Task: estimate the r2SCAN+rVV10 result for AuPClF3 (Pnma) (remark: without LO-TO splitting).
Answer: ω_max(Γ) 937 cm-1

Task: estimate the r²SCAN result for Ti3C2N (Immm) (remark: without LO-TO splitting).
Answer: ω_max(Γ) 685 cm-1

Q: What does r²SCAN give for sodium orthoantimonate (P2/c) (remark: without LO-TO splitting)?
A: The ω_max(Γ) is 664 cm-1.

Q: What does r²SCAN give for MnNiAs (P-62m) (remark: without LO-TO splitting)?
A: The ω_max(Γ) is 256 cm-1.